Computed values

| Formula | Symmetry | Case | Theory | Remark | Result | lab value |
|---|---|---|---|---|---|---|
| FeRuCo6Ni6 | #38 | - | r²SCAN | - | average bond length from Fe to its 12 closest atoms 2.557 Å | - |
| AlGaPAs | #119 | - | LDA | - | atomic volume 17.1 Å³ per atom | - |
| LaAg2Zn | #166 | - | HSE06 | - | near-Fermi-level density of states (DOS, window half-width ≈ 0.2 eV) 0.614 states/eV per atom; ⟨v_F⟩ 5.578 10⁵ m/s | - |
| pyrochlore iridate Lu2Ir2O7 | - | N-on-O substitution (N_{O}) (next to 4 Lu), 1 out of 28 | r2SCAN+D3(BJ) | - | substitution energy E_sub 5.00 eV | - |
| YScTl2Te4 | #10 | neutral Y vacancy (V_{Y}), 32 atoms per supercell, pure elements as reference | r²SCAN | - | defect formation enthalpy ΔH_f 6.15 eV | - |
| α-Zn3P2 | P42/nmc | Sb substituting for P (site 1 of 3), 1 in 16 | r2SCAN+SOC | - | theoretical widest band gap in the vicinity of the Fermi level 0.504 eV; theoretical energy of the lowest unoccupied state relative to the highest occupied state 0.504 eV | undoped Zn3P2 (P42/nmc): band gap 1.5 eV |
| Ba2AgAuSb2 | #187 | Ge-on-Sb substitution (Ge_{Sb}) (next to 3 Ag), 1 out of 8 | r2SCAN+SOC | - | near-Fermi-level density of states (DOS, window half-width ≈ 0.4 eV) 0.226 states/eV per atom | - |
| Bi3AsSe3 | P21/m | (010) surface, 8.4 Å film | PBEsol | - | conduction band minimum below the vacuum level 4.45 eV | - |
| Y4Hf2ZrO12 | P1 | - | r²SCAN | - | average bond length from Hf to its 6 closest atoms 2.094 Å | - |
| Ni2Co5Ru3 | #38 | - | r²SCAN | doubtful: it includes the strain energy of another functional's geometry | excess enthalpy over a mechanical mixture of I4/mmm NiRu4 and I4/mmm NiCo4 110.4 meV atom⁻¹ | - |
| Hf5Zn | Cmmm | (010) surface, 6.5 Å film | r²SCAN | - | mean nearest-neighbour (NN) spacing 2.993 Å; height difference between the highest and lowest nuclei in the film 4.110 Å; closest atom–atom distance 2.990 Å | - |
| Y10In3Te3 | #189 | Br-on-Te substitution (Br_{Te}), 1 out of 6 | HSE06 | - | substitution energy E_sub 1.43 eV | - |
| K2MgGeS4 | #5 | - | HSE06 | - | theoretical E_gap 4.14 eV | - |
| AgBr3 | #166 | (10-10) slab, film thickness 12.1 Å | PBEsol | - | specific surface energy 0.09 J/m2 | - |
| LaPt2PdSi2 | C2/m | Ir substituting for Pt, 1 in 8 | r²SCAN | - | substitution energy E_sub 0.03 eV | - |
| Rb4KI5 | #71 | neutral H in an interstitial position (H_{i}), supercell of 30 atoms | HSE12 | - | theoretical widest band gap in the vicinity of the Fermi level 3.301 eV; theoretical energy of the lowest unoccupied state relative to the highest occupied state 3.301 eV; net magnetic moment of the simulation cell (spin only) 1 μB; max. atomic spin moment m_s 0.623 μB | - |
| CsFeMo2O8 | #147 | - | PBEsol+DMFT | not the ground state | maximum long-time d-shell magnetic moment in the paramagnetic phase 4.646 μB; max. instantaneous d moment 4.681 μB | - |
| Pd3AgZn | #12 | (001) slab, film thickness 7.0 Å | r²SCAN | - | near-Fermi-level density of states (DOS, window half-width ≈ 0.2 eV) 0.410 states/eV per atom | - |
| Ag6Cu3Al2Sn4 | #12 | - | r2SCAN+D3(BJ) | - | atomic volume 18.6 Å³ per atom | - |
| YAuSi | P-6m2 | neutral Au vacancy, 36-atom cell | HSE12s | - | near-Fermi-level density of states (DOS, window half-width ≈ 0.4 eV) 0.474 states/eV per atom | - |
| PdZnIn4 | #123 | (101) slab, film thickness 11.1 Å | HSE06 | doubtful: it includes the strain energy of another functional's geometry | specific surface energy 0.67 J/m2 | - |
| KFeCl4 | #14 | (001) slab, film thickness 14.6 Å | HSEsol | doubtful: the run may have ended in a false, metastable or unconverged electronic or spin state | conduction band minimum below the vacuum level 5.08 eV | - |
| ZrIr3Ge4 | Pm | - | vdW-DF2 | - | near-Fermi-level density of states (DOS, window half-width ≈ 0.4 eV) 0.491 states/eV per atom | - |
| Nb2CN | #187 | (11-20) slab, film thickness 4.5 Å | v2-sregTM | - | E_vac − E_F 4.03 eV | - |